Computed values

Q: What does r²SCAN+rVV10 give for the removal of one surface atom as SiI4(g) on I-covered Si(111) at 10.4 I atoms/nm², starting from the clean (2×2) reconstruction with adatoms and rest atoms (surface area of 1.53 nm² per cell) (remark: not checked against measurements; a rebuilt layer, which a real surface needn't reach; an upper bound)?
A: The minimum removal energy over the sites sampled, any ligands coming from the surface is 0.72 eV.

Q: What does r²SCAN+rVV10 give for the reaction O-H* + InMe3 → O-InMe2* + CH4 (first ligand exchange) on AlN(10$\bar{1}$0) passivated with OH on Al and H on N, one on each top-layer atom (A = 0.93 nm² per surface cell)?
A: The d(In-O) of the new bond, product is 2.32 angstrom.

Task: estimate the RPBE//rev-vdW-DF2 result for the reaction AlH2(dmap)* → AlH(dmap)* + H* on Ni(111) (dmap: 1-dimethylamino-2-propoxide) (remark: no saddle, as the path falls straight to the products; further bonds break past the saddle; the top lies below the separated reactants or products).
Answer: peak energy of the proposed reaction pathway with respect to the adsorbed reactant -0.29 eV and maximum energy along the proposed reaction path, relative to the gas-phase reactant -1.00 eV

Q: What does PBEsol on HSE06 geometries give for the ($\mathrm{Hf_{Al}}$ + $\mathrm{Zr_{Al}}$) complex in corundum (alumina) (+1 charge state, S = 1/2, symmetry close to C3)?
A: The total spin-up minus spin-down population of the Al atoms is 0.02 electrons, the total spin-up minus spin-down population of the Hf atoms is 0.26 electrons, the total spin-up minus spin-down population of the O atoms is 0.31 electrons and the total spin-up minus spin-down population of the Zr atoms is 0.41 electrons.

Q: What does DFT-PBEsol give for diffusion of the pair of substitutional Cu and a vacancy on Al sites along the coincidence interface of Al3Sc(111) with O-terminated α-quartz SiO2(0001) (matched at 3:4 surface cells, rotated by 30°, SiO2 strained by 1.7% and 1.7%) (remark: the same calculation in r2SCAN missed its lab check; an idealized interface; a lower structure may exist)?
A: The point-defect segregation energy from bulk Al$_3$Sc (negative if exothermic) is -1.99 eV.

Task: estimate the DFT-r2SCAN result for $\mathrm{C_{La}}$ in hexagonal lanthanum oxide (net spin moment: 2 μB for charge -3, 1 μB for charge -4) (remark: the same atoms are lower as another defect; the host also self-traps holes; such values missed their lab check).
Answer: photoluminescence linewidth at 0 K for recombination of a valence-band hole with the defect in charge state -4 0.45 eV

Q: What does HSE06 on r²SCAN geometries give for an O atom (bonded to 1 In, 1 Ga and 1 Zn; 3.57 Å from the defect) at interstitial H (charge +1; as a hydroxyl; nearest metals Ga at 2.5 Å, In at 2.6 Å, In at 2.6 Å, In at 2.8 Å and Zn at 3.2 Å) in amorphous In-Ga-Zn-O (In:Ga:Zn = 2:3:1) (remark: such values missed their lab check; a learned potential made the glass; includes a lasting rearrangement of the glass; the sign means little, as η is near 1)?
A: The ¹⁷O C_Q is -5.80 MHz.

Q: What does PBEsol ΔSCF on r²SCAN+rVV10 geometries give for a Br atom (bonded to Ta of the surface; one of 2 alike) of reacted Br2 (split into 2 × Br (on Ta)) on bare cubic TaN(100), distorted (coverage 0.65 per nm²) (remark: not checked against measurements; the thin slab distorts; the surface is metastable, as it has a lower form; the slab is probably too thin, so it may be 0.4 eV off; other products may be lower)?
A: The Br 3d5/2 XPS BE shift (ref. Br bonded to Br in Br$_2$ gas, adsorbate-free surface WF added) is -5.30 eV.

Task: estimate the RPBE ΔSCF on r²SCAN+rVV10 geometries result for a C atom (bonded to 3 F, and to Si of the surface) of intact adsorbed CF3 on pristine (010) facet of Pnma NiSi (smallest lattice constant b) (θ = 0.89 nm⁻²) (remark: its lab check passed, but had no case like this; the thin slab distorts; the surface is metastable, as it has a lower form; at best metastable, as a reacted form is lower).
Answer: C 1s core-level binding energy (CLBE, Fermi-level reference, aligned to one measured peak) 290.00 eV

Q: What does r²SCAN+rVV10 give for the band of the bend of OH bonded to Ga and In (mixed with the bend of OH bonded to two Zn; the 3rd highest in wavenumber of 3 such; 2 modes per cell) at the reacting site before the step O-H* + O-SiH2(NEt2)* → (O)2SiH2* + HNEt2 (earlier: SiH2(NEt2)2 binds at O-H and loses NEt2 as HNEt2) on OH-terminated amorphous InGaZnO$_4$ (6.9 OH nm⁻²) (in-plane cell area of 1.2 nm²) (remark: such values missed their lab check in r2SCAN+rVV10; one small patch, and a learned potential made the glass)?
A: The intensity-weighted centroid of the harmonic frequencies is 759 cm^-1.

Task: estimate the HSE06 on r²SCAN geometries result for an H atom (neighbours Ga at 1.56 Å (which has 3 O), In at 2.36 Å (5 O), In at 2.39 Å (5 O); nearest O at 2.52 and 2.57 Å) at an O vacancy holding two H (charge +2; as one H on metal and a hydroxyl; the missing O was bonded to 2 In and 2 Ga; nearest metals Ga at 1.8 Å, In at 2.4 Å, Ga at 2.4 Å, In at 2.4 Å and Ga at 3.4 Å) in amorphous InGaO_x (In/Ga = 3/1) (remark: such values missed their lab check, which had only other elements; a learned potential made the glass).
Answer: ²H QCC (C_Q) 0.079 MHz and electric field gradient asymmetry parameter 0.20

Q: What does HSE06 on r²SCAN geometries give for an O atom (bonded to 1 In and 2 Ga; 3.08 Å from the defect) at an O vacancy holding two H (charge 0; as two H on metals; the missing O was bonded to 1 In and 2 Ga; nearest metals Ga at 2.0 Å, Ga at 2.2 Å, In at 2.3 Å, Ga at 2.8 Å and Ga at 3.5 Å) in amorphous In-Ga oxide (In:Ga = 1:2) (remark: such values missed their lab check; a learned potential made the glass; the sign means little, as η is near 1)?
A: The ¹⁷O C_Q is 2.19 MHz.

Task: estimate the r²SCAN+rVV10//rev-vdW-DF2 result for SiIN(CH$_3$)$_2$(ads) → N(CH$_3$)$_2$(ads) + SiI(ads) on HfSi(210) (Si termination, cell axes b < c < a) (remark: the same calculation in rev-vdW-DF2 missed its lab check).
Answer: activation barrier relative to the adsorbed reactant 1.01 eV

Task: estimate the PBE0-D3(BJ)/SMD//B3LYP-D4 with no outer waters result for the aqueous conversion of [La(C6H6O7)(H2O)7]⁺ (capped square antiprismatic, singlet, ligand bound by 2 carboxyl O, protonated at alcohol O and carboxyl O) to [La(C6H6O7)(H2O)6]⁺ (dodecahedral, singlet, ligand bound by 2 carboxyl O, protonated at alcohol O and carboxyl O) (balanced by liquid water; ligand, in any protonation state: citrate) (remark: not checked against measurements).
Answer: standard Gibbs energy change at 25 °C -18.7 kJ mol⁻¹

Task: estimate the ωB97M-V/SMD//B3LYP-D4 result for Si–O scission (cluster: Si(CH$_3$)$_2$(OH)-OSiH$_3$, model for: low-k SiCOH, etchant: aq. HF with H$_3$O⁺) (adduct-free direct pathway, 1 M etchant as a preformed complex, 3 added explicit waters) (remark: this method missed its lab check).
Answer: log10 k (Eyring, per bond, k in s⁻¹, 25 °C, 1 M preassociated etchant) -1.5

Q: What does RPBE on r²SCAN geometries give for an additional lithium atom in the amorphous W$_2$C matrix (initially placed in the largest voids and relaxed, averaged over sites) (remark: the same calculation in r2SCAN missed its lab check; a learned potential made the glass; the glass settled further at some sites; other atoms move most in some hops; single hops understate the barrier to diffusion)?
A: The minimum migration energy for one hop is 2.55 eV and the E$_{sol}$(TS) of the lowest-barrier hop, ref. bulk Li is 2.53 eV.